According to r2SCAN+rVV10, the ordered Hf0.5Zr0.5O2 (10-1) surface (No. 14) has a surface energy of 1.6 J/m2.
According to DFT-r2SCAN, the Er5Pd2Cu2 (109) surface (No. 139) has a surface energy of 1.1 J/m2.
According to DFT-r2SCAN, the (331) surface of ErPt2 (Fd-3m) has a surface energy of 1.6 J/m2.
At the DFT-r2SCAN level, the Cu7BeGe (001) surface (No. 8) shows a surface energy of 1.2 J/m2.
According to DFT-r2SCAN, the Be2GaSi2N5 (001) surface (No. 4) has a surface energy of 2.0 J/m2.
According to r2SCAN+rVV10, the Sc5HfN5 (101) surface (No. 12) has a surface energy of 1.6 J/m2.
According to DFT-r2SCAN, the Hf6N (101) surface (No. 51) has a surface energy of 2.1 J/m2.
At the DFT-r2SCAN level, the (210) surface of Cs2NaGaF6 (Fm-3m) shows a surface energy of 0.4 J/m2.